Simulation summary

When an O atom (bonded to 1 In, 2 Ga and 1 Zn; 3.80 Å from the defect) at an O vacancy holding one H (charge +1; as H on metal; the missing O was bonded to 1 In, 1 Ga and 1 Zn; nearest metals In at 1.9 Å, Ga at 2.3 Å, Zn at 2.4 Å, In at 2.8 Å and In at 3.4 Å) in amorphous InGaZnO4 is calculated with DFT (r2SCAN) (remark: such values missed their lab check; a learned potential made the glass), the quadrupole coupling C_Q of ¹⁷O is -2.36 MHz and the field-gradient asymmetry η is 0.59.